{"compound": "(0 0 1) ordered Ga0.5Al0.5Cl2 surface", "space_group": "P21/c", "system": "9.4 Å thick", "method": "r2SCAN", "calculated lowest direct band-gap energy E_dir [eV]": 4.905}